r²SCAN predicts that Ru$_2$GeAs (Pmc2$_1$) has an elastic constant (C11) of 278 GPa, an elastic constant (C12) of 114 GPa, an elastic constant (C13) of 135 GPa, an elastic constant (C22) of 348 GPa, an elastic constant (C23) of 176 GPa and an elastic constant (C33) of 367 GPa.
r2SCAN+rVV10 shifted to the HSE06 gap gives CuInF$_6$ (C2/m) an onset of direct absorption at 1 per μm of 4.04 eV, a calculated onset above band gap of 0.13 eV, an onset of direct absorption at 10 per μm of 4.11 eV, a direct absorption at 589 nm of 0.00 per μm and an efficiency of an ideal solar cell 0.5 μm thick by direct absorption of 0.0 %.
r2SCAN+U predicts that MnNbO$_3$ (P$\bar{1}$) has an elastic constant (C44) of 43.0 GPa, an elastic constant (C55) of 51.8 GPa, an elastic constant (C66) of 68.5 GPa, an elastic constant (C14) of 13.0 GPa, an elastic constant (C15) of -10.9 GPa and an elastic constant (C16) of -13.8 GPa.
HSE gives ordered RuI$_{1.5}$Cl$_{1.5}$ (Pm) a calculated least direct gap of 0.89 eV, a calculated band gap with spin-orbit coupling of 0.79 eV and a calculated least direct gap with spin-orbit coupling of 0.87 eV.
r²SCAN gives Y3WAl3Ge2 (P-62m) a field gradient Vzz (Y) of 1.51 ×10²¹ V/m², a field gradient's asymmetry (Y) of 0.65, a field gradient Vzz (W) of -12.5 ×10²¹ V/m², a field gradient's asymmetry (W) of 0.08, a field gradient Vzz (Al) of -3.28 ×10²¹ V/m² and a field gradient's asymmetry (Al) of 0.52.
r²SCAN gives InSiP$_3$ (Pnma) a gap slope with pressure of -19.6 meV/GPa, a calculated gap slope with log volume of 1.44 eV, a calculated least direct gap slope with log volume of -1.53 eV and a hydrostatic bulk modulus of 73.4 GPa.
r2SCAN+rVV10 gives KSn$_3$Br$_7$ (C2/m) an energy of formation of -0.99 eV per atom.
r²SCAN gives YTaON$_2$ (P1) an energy of formation of -2.25 eV per atom.